## amorphous InGaZnO4 (cooled at 3 K/ps), Zn atom (bonded to 4 O; 2.82 Å from the defect) at an O vacancy (charge 0; the missing O was bonded to 1 In, 1 Ga and 2 Zn; nearest metals Ga at 1.7 Å, Zn at 1.7 Å, In at 2.6 Å, Zn at 2.8 Å and Ga at 3.7 Å)
LAK on r2SCAN geometries results
remark: such values missed their lab check; a learned potential made the glass
⁶⁷Zn quadrupole coupling C_Q (eQV_zz/h): 34.8 MHz